Calculated properties

unsupported (110) slab of rutile SnO2 (space group P42/mnm) containing 4 cation layers, double-sided adsorption, 4 HF per side per (2×1) cell of 43 Å² / r2SCAN+rVV10 (remark: not checked against measurements) / surface stress component parallel to the 6.40 Å lattice vector (positive = tensile) 0.17 N/m / in-plane surface stress normal to the 6.40 Å lattice vector (positive = tensile) 0.36 N/m / magnitude of the surface shear stress along the 6.40 Å cell edge 0.00 N/m